r2SCAN with half a core hole gives an O atom (neighbours Zn at 1.91 Å (which has 4 O), Zn at 1.95 Å (3 O), Zn at 2.05 Å (4 O), In at 2.23 Å (5 O); 2.68 Å from the defect) at an O vacancy (charge 0; the missing O was bonded to 2 In, 1 Ga and 1 Zn; nearest metals Ga at 1.6 Å, In at 1.9 Å, Zn at 2.0 Å, In at 2.3 Å and In at 3.6 Å) in a-InGaZnO₄ (cooling rate 270 K/ps) (spectrum broadened by 1 eV, photon energies calibrated using the experimental ZnO peak) (remark: not checked against measurements; a learned potential made the glass) an O K-edge absorption cross section at the 1st of 2 peaks of 1.36 Mb and an O K-edge XANES peak height (absolute cross section, 2nd of 2 peaks) of 0.46 Mb.